Calculated properties

Compound & Space group & System & Theory & Result \\
\hline
Pd5NiGe4 & Pm & +1.5% uniaxial strain along [100], other dimensions held & r2SCAN & average nearest-neighbour interatomic distance 2.457 Å; minimum first-shell distance around Pd 2.456 Å; maximum first-shell bond length around palladium 3.238 Å \\
Ir7Ge & Fm-3m & - & r2SCAN & ρ 20.69 g/cm^3; average nearest-neighbour interatomic distance 2.720 Å; cell length a 7.693 Å; mean Ir-site bond distance (CN = 12) 2.720 Å \\
AgCNS & C2/c & -1.5% biaxial strain in the (100) plane & LAK & calculated direct band gap 3.178 eV \\
Co9ZnGa2 & P4/mmm & at 4 GPa & GAM & volume per atom 11.5 A^3/atom \\
tetragonal Pd-Au-Sn compound Pd$_{12}$AuSn$_3$ & P4/mmm & - & PBEsol & ΔE$_f$ -0.41 eV/atom \\
orthorhombic Hf-Nb-Pt compound Hf$_3$Nb$_3$Pt$_2$ & Pmm2 & - & PBEsol & electronic density of states near the Fermi level (within about 0.2 eV) 0.651 states/eV per atom \\
tetragonal yttrium aluminum antimonide (Y$_4$AlSb$_5$) & I4/m & with the lattice vectors of Y$_4$ScSb$_5$ & r2SCAN & average nearest-neighbour interatomic distance 2.996 Å; mean Al-site bond distance (CN = 6) 2.976 Å \\
C9H8ClNO3 & P-1 & - & evGW0@r2SCAN & calculated direct band gap 6.129 eV \\